Computed values

wurtzite GaN [P63mc], Rh on Ga's site, charge 0, spin 1, about C3v symmetry, nucleus: N with 3 Ga at 1.96 Å and 1 Rh at 1.99 Å, 1.99 Å from the atom with the most spin by HSE06 hybrid DFT -> net p spin on the atom (in its PAW sphere) -0.011 electrons
ferroelectric orthorhombic HfO2, substitutional Ti impurity at the Hf site, charge +2, spin 1, about C1 symmetry, nucleus: O with 1 Ti at 2.07 Å, 2 Hf at 2.14 to 2.31 Å and 1 O at 2.24 Å, 2.62 Å from the atom with the most spin by HSE06 hybrid DFT (remark: a lower, rearranged state exists; the electron may be partly the host's own) -> net p spin on the atom (in its PAW sphere) 0.450 electrons
beta-Ga2O3, S–Li defect pair (S_O–Li_Ga), charge +1, spin 1/2, on the Ga site with 4 O at a mean 1.84 Å and the O site with 3 Ga at a mean 1.91 Å, about C1 symmetry, nucleus: O with 1 S at 1.59 Å, 1 Ga at 1.94 Å and 1 Li at 1.94 Å, 1.59 Å from the atom with the most spin by HSE06 hybrid DFT (remark: this charge is never the stable one) -> net p spin on the atom (in its PAW sphere) 0.116 electrons
α-Al2O3 [R-3c], S on O's site, charge +1, spin 1/2, about C2 symmetry, nucleus: O with 4 Al at 1.87 to 2.07 Å, 2.69 Å from the atom with the most spin, mean of 2 alike by HSE06 hybrid DFT (remark: this charge is never the stable one) -> net p spin on the atom (in its PAW sphere) 0.070 electrons
HfZrO4 [Pc], Mg–La defect pair (Mg_Hf–La_Hf), polar orthorhombic phase, Hf and Zr in alternate (001) planes, charge 0, spin 1/2, about C1 symmetry, nucleus: O with 2 Zr at 2.03 to 2.04 Å and 1 La at 2.36 Å, 2.61 Å from the atom with the most spin by HSE06 hybrid DFT (remark: a lower, rearranged state exists) -> net p spin on the atom (in its PAW sphere) 0.026 electrons
AlN, substitutional Os impurity at the Al site, charge +2, spin 1/2, about Cs symmetry, nucleus: N with 1 Os at 1.88 Å and 3 Al at 1.95 to 1.98 Å, 1.88 Å from the atom with the most spin, mean of 2 alike by HSE06 hybrid DFT -> net p spin on the atom (in its PAW sphere) 0.050 electrons
baddeleyite (ZrO2), Si–C defect pair (Si_Zr–C_O), charge +3, spin 1/2, on the O site with 3 Zr at a mean 2.09 Å, about C1 symmetry, nucleus: O with 1 C at 1.33 Å and 2 Zr at 2.13 to 2.35 Å, 1.33 Å from the atom with the most spin by HSE06 hybrid DFT -> net p spin on the atom (in its PAW sphere) 0.090 electrons
rutile TiO2 [P42/mnm], substitutional Ni impurity at the Ti site, charge -1, spin 1/2, about C2h symmetry, nucleus: O with 2 Ti at 1.87 to 2.02 Å and 1 Ni at 1.91 Å, 1.91 Å from the atom with the most spin, mean of 4 alike by HSE06 hybrid DFT -> net p spin on the atom (in its PAW sphere) -0.030 electrons